First-principles data

At the LDA level, Hf0.25Zr0.75O2 in the tetragonal P42/nmc structure with Sc replacing 6.25% of the cations, charge-balanced by vacancies on 1.56% of the O sites (zero stress, one Zr23Hf7Sc2O63 special quasirandom structure (SQS)) (remark: not checked against measurements) shows a shortest axis of the pseudocubic unit cell of 5.021 Å, an intermediate pseudocubic lattice parameter of 5.021 Å and a longest pseudocubic lattice parameter of 5.086 Å.

According to PBEsol, Ce-substituted ZrO2 (monoclinic, P21/c) with a Ce cation fraction of 6.25% (+1% biaxial strain relative to the polar phase's (001) plane, lowest-energy orientation for this phase, one Zr30Ce2O64 SQS cell) (remark: not checked against measurements) has a shortest axis of the pseudocubic unit cell of 5.128 Å, an intermediate pseudocubic lattice parameter of 5.267 Å and a longest pseudocubic lattice parameter of 5.326 Å.

According to LDA, ZrO2 in the tetragonal P42/nmc structure with Sr replacing 3.12% of the cations, charge-balanced by vacancies on 1.56% of the O sites (-2% biaxial strain relative to the polar phase's (111) plane, lowest-energy orientation for this phase, one Zr31SrO63 SQS cell) (remark: not checked against measurements) has a shortest axis of the pseudocubic unit cell of 5.031 Å, an intermediate pseudocubic lattice parameter of 5.035 Å and a longest pseudocubic lattice parameter of 5.110 Å.

At the r²SCAN level, antipolar orthorhombic (Pbca) ZrO2 where Ge occupies 6.25% of the cation sites and uncompensated vacancies occupy 3.12% of the O sites (zero stress, one Zr30Ge2O62 special quasirandom structure (SQS)) (remark: not checked against measurements) shows a shortest axis of the pseudocubic unit cell of 5.037 Å, an intermediate pseudocubic lattice parameter of 5.121 Å and a longest pseudocubic lattice parameter of 5.284 Å.

According to PBEsol, cation–anion co-doped tetragonal Hf0.5Zr0.5O2 (P42/nmc) with La on 12.5% of cation sites and F on 6.25% of anion sites (zero stress, one Hf14Zr14La4O60F4 special quasirandom structure (SQS)) (remark: not checked against measurements; the tetragonal cell is distorted, and is tetragonal only on average) has a shortest axis of the pseudocubic unit cell of 5.173 Å, an intermediate pseudocubic lattice parameter of 5.181 Å and a longest pseudocubic lattice parameter of 5.223 Å.

According to PBEsol, antipolar orthorhombic (Pbca) HfO2 doped with 18.8 cat.% Nd, charge-compensated by oxygen vacancies on 4.69% of the O sites (zero stress, one Hf26Nd6O61 special quasirandom structure (SQS)) (remark: not checked against measurements; the antipolar phase is strongly distorted) has a shortest axis of the pseudocubic unit cell of 5.118 Å, an intermediate pseudocubic lattice parameter of 5.156 Å and a longest pseudocubic lattice parameter of 5.238 Å.

At the r²SCAN level, antipolar orthorhombic (Pbca) Hf0.5Zr0.5O2 doped with 3.12 cat.% Mg, charge-compensated by oxygen vacancies on 1.56% of the O sites (+2% biaxial strain relative to the polar phase's (111) plane, lowest-energy orientation for this phase, one Zr16Hf15MgO63 SQS cell) (remark: not checked against measurements) shows a shortest axis of the pseudocubic unit cell of 5.082 Å, an intermediate pseudocubic lattice parameter of 5.124 Å and a longest pseudocubic lattice parameter of 5.300 Å.

At the r2SCAN+rVV10 level, non-polar orthorhombic (Pbcn) HfO2 with Zr on 25% of the cation sites, with the dopants filling adjacent cation planes in turn, normal to the polar phase's b axis (fully relaxed Hf24Zr8O64 supercell) shows a shortest axis of the pseudocubic unit cell of 4.924 Å, an intermediate pseudocubic lattice parameter of 5.206 Å and a longest pseudocubic lattice parameter of 5.708 Å.